{"compound": "CaYHf2N4", "space_group": "#166", "method": "DFT-r2SCAN", "polarization contrast in reflectance at 633 nm [points]": 40, "imaginary part of the interband dielectric function averaged over 800–2500 nm": 11.7, "mean absorption cross section per unit volume of a small sphere in water at wavelengths from 700 to 1350 nm [μm² per μm³]": 29.9, "mean absorption cross section per unit volume of a small sphere in water at wavelengths from 400 to 700 nm [μm² per μm³]": 7.1}
{"compound": "Ba6Bi7O21", "space_group": "#148", "method": "DFT-r2SCAN", "polarization contrast in reflectance at 633 nm [points]": 1, "imaginary part of the interband dielectric function averaged over 800–2500 nm": 2.8, "mean absorption cross section per unit volume of a small sphere in water at wavelengths from 700 to 1350 nm [μm² per μm³]": 37.3, "mean absorption cross section per unit volume of a small sphere in water at wavelengths from 400 to 700 nm [μm² per μm³]": 8.5}
{"compound": "Li7MgCu4Ge4", "space_group": "#215", "system": "wavelength: 633, thickness: 10", "method": "DFT-PBEsol", "polarization contrast in reflectance at 633 nm [points]": 0, "CIELAB a* − b*": 27}
{"compound": "Sc3O4", "space_group": "#227", "method": "DFT-r2SCAN", "polarization contrast in reflectance at 633 nm [points]": 0, "imaginary part of the interband dielectric function averaged over 800–2500 nm": 4.4, "mean absorption cross section per unit volume of a small sphere in water at wavelengths from 700 to 1350 nm [μm² per μm³]": 38.5, "mean absorption cross section per unit volume of a small sphere in water at wavelengths from 400 to 700 nm [μm² per μm³]": 4.9}
{"compound": "Dy2PS", "space_group": "#166", "method": "DFT-r2SCAN", "polarization contrast in reflectance at 633 nm [points]": 4, "imaginary part of the interband dielectric function averaged over 800–2500 nm": 2.0, "mean absorption cross section per unit volume of a small sphere in water at wavelengths from 700 to 1350 nm [μm² per μm³]": 32.1, "mean absorption cross section per unit volume of a small sphere in water at wavelengths from 400 to 700 nm [μm² per μm³]": 9.2}
{"compound": "Na3Sc4NbO6N2", "space_group": "R-3m", "method": "r2SCAN+rVV10", "polarization contrast in reflectance at 633 nm [points]": 23}
{"compound": "La4Ta4W5O27", "space_group": "P-3c1", "system": "wavelength: 633, thickness: 10", "method": "DFT-r2SCAN", "polarization contrast in reflectance at 633 nm [points]": 1, "mean absorption cross section per unit volume of a small sphere in water at wavelengths from 400 to 700 nm [μm² per μm³]": 21.9, "mean absorption cross section per unit volume of a small sphere in water at wavelengths from 700 to 1350 nm [μm² per μm³]": 34.5, "imaginary part of the interband dielectric function averaged over 800–2500 nm": 6.7}
{"compound": "Ba3AgBi4O12", "space_group": "#139", "method": "DFT-r2SCAN", "polarization contrast in reflectance at 633 nm [points]": 4, "imaginary part of the interband dielectric function averaged over 800–2500 nm": 2.0, "mean absorption cross section per unit volume of a small sphere in water at wavelengths from 700 to 1350 nm [μm² per μm³]": 28.4, "mean absorption cross section per unit volume of a small sphere in water at wavelengths from 400 to 700 nm [μm² per μm³]": 9.2}
{"compound": "CaSc3O3N", "space_group": "#221", "method": "DFT-r2SCAN", "polarization contrast in reflectance at 633 nm [points]": 0, "imaginary part of the interband dielectric function averaged over 800–2500 nm": 4.0, "mean absorption cross section per unit volume of a small sphere in water at wavelengths from 700 to 1350 nm [μm² per μm³]": 3.8, "mean absorption cross section per unit volume of a small sphere in water at wavelengths from 400 to 700 nm [μm² per μm³]": 59.6}
{"compound": "Li3Hg", "space_group": "#221", "method": "DFT-r2SCAN", "polarization contrast in reflectance at 633 nm [points]": 0}
{"compound": "SrHf2N3", "space_group": "#71", "method": "DFT-r2SCAN", "polarization contrast in reflectance at 633 nm [points]": 29, "imaginary part of the interband dielectric function averaged over 800–2500 nm": 4.6, "mean absorption cross section per unit volume of a small sphere in water at wavelengths from 700 to 1350 nm [μm² per μm³]": 30.4, "mean absorption cross section per unit volume of a small sphere in water at wavelengths from 400 to 700 nm [μm² per μm³]": 10.0}
{"compound": "PtAu2Al6", "space_group": "#71", "method": "DFT-r2SCAN", "polarization contrast in reflectance at 633 nm [points]": 0}